Computed values

crystal	symmetry	case	functional	remark	substitutional energy [eV]
NaBiZr2O6	R3	nitrogen-for-oxygen substitution (N(O)) (4-fold site), site fraction 1/18	DFT (LDA)	doubtful: it includes the strain energy of another functional's geometry	5.5